Calculated properties

Q: What does r2SCAN+SOC give for Rb5KH6 in C2/m?
A: The hole-band spin splitting is 0.00 meV, the k-linear spin-splitting coefficient of the valence band is 0.00 eV Å, the conduction-band spin splitting is 0.00 meV and the spin-splitting coefficient α for conduction electrons is 0.00 eV Å.